formula & system & theory & remark & Hirshfeld charge on the Rh atom [e] & Hirshfeld charge on the methyl ligand [e] & least positive Hirshfeld charge on one carbonyl ligand [e] & most positive Hirshfeld charge on one carbonyl ligand [e] & Hirshfeld spin population on the Rh atom & Hirshfeld spin population on the methyl ligand \\
\hline
gaseous RhMe(CO)4⁻ & doublet, anion of: tetracarbonyl(methyl)rhodium & ωB97X-D3(BJ) & the ion is at best metastable & 0.18 & -0.28 & -0.36 & -0.18 & 0.23 & 0.09 \\